Computed values

formula; system; method; remark; +1/0 CTL referenced to the 4H-SiC VBM [eV]; ε(+1/0) relative to the conduction band minimum of 4H-SiC, measured downward [eV]; E(+1/0) − EV, with EV of amorphous SiO2 [eV]; energy from the +1/0 transition level up to the amorphous SiO2 CBM [eV]
H interstitial near the SiO2/4H-SiC(1-100) interface; 2.9 Å into the 4H-SiC from interface 1, bonded to 1 C + 1 Si at charge +1, bonded to 3 Si at charge -1; HSE06; "one site in one model; a metastable level; this method missed its lab check"; 2.47; 0.66; 4.63; 2.85